Calculated properties

PbCdF₄ (space group P4/mmm) by hybrid DFT (HSE06) -> calculated energy gap 4.57 eV
ZnCr₂O₂Cl₄ (space group Cm) by r2SCAN+rVV10 -> G 21 GPa, E 52 GPa
Y₂MnFeO₆ (space group P31m) by r2SCAN+U -> density 5.12 g/cm^3, energy relative to competing phases 13 meV/atom
CaMnO₂ (space group Fd3̄m) by r2SCAN+U -> average volume per atom 12.3 A^3/atom
stibane (space group P2₁3) by r2SCAN+D4 -> density 2.91 g/cm^3, energy relative to competing phases 255 meV/atom
K₂AuSb (space group Cmcm) by hybrid DFT (HSE06) -> average volume per atom 34.6 A^3/atom
lutetium oxyhydroxide (space group Pnma) by hybrid DFT (HSE06) -> calculated energy gap 5.52 eV
barium nickel fluoride (space group Cmc2₁) by DFT (r2SCAN) -> current spin polarization along the optimal direction 0.0 %, maximum altermagnetic spin splitting 0.00 eV, average altermagnetic spin splitting 0.000 eV, altermagnetic (AM) stabilisation energy ΔE = min(E_non-AM) − min(EAM) -29.2 meV per magnetic atom
Ag₆Sn₅Se₈ (space group P3m1) by DFT (PBE) -> net magnetization 0.00 μB per atom
rock-salt lithium fluoride by PBEsol, Reuss's bound at 300 K -> BR (300 K, PBEsol) 61 GPa; vs experimental value: bulk modulus = 67 GPa (rocksalt, adiabatic)
NaZnP (space group P4/nmm), gap: HSE06, wavelength: 589, thickness: 500 by r2SCAN with independent particles and HSE06's gap -> variation of the optical absorption onset with polarisation 0.44 eV, linear absorption coefficient at a wavelength of 589 nm 0.01 per μm, theoretical maximum solar cell efficiency for a film 500 nm thick 12.2 %, electronic contribution to the relative permittivity at the independent-particle level 7.84
MgFe₂CrO₆ (space group Ima2) by DFT (r2SCAN) -> density 4.43 g/cm^3, energy relative to competing phases 83 meV/atom, crystal binding energy relative to isolated atoms 5.20 eV atom⁻¹
Li₉Zn₉Pb₂ (space group I4̄) by DFT (r2SCAN) -> net magnetization 0.00 μB per atom
KEuCl₃ (space group R3̄) by r2SCAN+rVV10 -> bulk modulus 21 GPa
Zr₅Sn₃Si (space group P6₃/mcm) by DFT (r2SCAN) -> density 7.28 g/cm^3, energy relative to competing phases -49 meV/atom, crystal binding energy relative to isolated atoms 5.54 eV atom⁻¹, N(EF) 0.52 per eV per atom
Sr₂TcO₄ (space group I4/mmm) by r2SCAN linear response, Monte Carlo -> T_N (linear response) 463 K